According to DFT-r2SCAN, dissolved In in cubic HfC [#225] (Δμ_i ≤ 0 and vacancy E_f ≥ 0 as the only bounds on the rich limits, no limits from other compounds) (remark: not checked against measurements) has an activation energy for interstitial diffusion at equilibrium under Hf-rich conditions, referenced to the most stable site of 7.59 eV and an activation energy for interstitial diffusion at equilibrium under C-rich conditions, referenced to the most stable site of 9.00 eV.
According to optB88-vdW//rev-vdW-DF2, SiHBr on a ScSi(010) surface terminated by both Sc and Si atoms (indexed with c < a < b) (remark: the same calculation in rev-vdW-DF2 missed its lab check; some starts fell apart, so it may be short-lived) has a reaction energy to form it from the gases SiH₄, HBr and H₂ of -1.65 eV.
At the RPBE//rev-vdW-DF2 level, the reaction chd* → cyclo[CH2CHCHCHCHCH]* + H* on Ru(0001) precovered with 1.3 dmbd per nm² (1.59 nm² cell, chd: 1,3-cyclohexadiene, dmbd: 2,3-dimethylbutadiene) shows an intrinsic activation energy of the surface step, from the adsorbed reactant of 0.15 eV.
At the HISS level, an O vacancy with 2 N in place of 2 O beside it near the interface of amorphous SiO2 on amorphous InGaZnO4 (1.3 Å into the amorphous InGaZnO4 from interface 1) (remark: one site in one model; the defect moves or rebonds away from this site; includes a wider rearrangement of the stack; an unsure charge correction; the same calculation in HSE06 missed its lab check) shows a (+6/+5) charge transition level above the VBM of amorphous InGaZnO₄ of 1.17 eV, a (+6/+3) charge transition level above the VBM of amorphous InGaZnO₄ of 2.00 eV and a (+5/+2) charge transition level above the VBM of amorphous InGaZnO₄ of 2.26 eV.